First-principles data

Compound  Space group  Functional  Formation enthalpy [eV atom⁻¹]
Co3GeSi2  P6/mmm  r2SCAN  -0.3
CsRb2PaS4  C2/m  r²SCAN+rVV10  -1.7
LaCu4Zn8  I4/mmm  r2SCAN  -0.2
Sr3Pd6Ga2  Im-3m  r2SCAN  -0.7
CrCo3As4  Pm  r2SCAN  -0.2
ScZrC  P21/c  r2SCAN  -0.6
Fr2RbHg2F7  I4/mmm  r2SCAN  -2.3
LiBr7  P-1  r²SCAN+rVV10  -0.4
BaGaSbS4  P2_1/m  r²SCAN+rVV10  -1.1
CaMg2Au2Al2  R-3m  r2SCAN  -0.6
Cs3Nd2ErSe6  C2/m  r²SCAN+rVV10  -2.0
LaNbPt2Sn2  Pmn2_1  r2SCAN  -0.9
C9H14AgN5S3  P6_3/m  r²SCAN+rVV10  0.0
Na2CeInTe4  P2/m  r²SCAN+rVV10  -1.1
Ca6Al3Si8N18  P1  r2SCAN  -1.4
ZrIrCuSn  F-43m  r2SCAN  -0.5